First-principles data

With r2SCAN+D4, we obtain for the (010) surface of GeSe (space group Pnnm) a specific surface energy of 0.29 J m-2. With HSE06, we obtain for HgIn2S2Se4Si (space group P-4) a computed minimum vertical gap between the valence and conduction bands of 1.79 eV and a computed E_gap with SO coupling of 1.62 eV.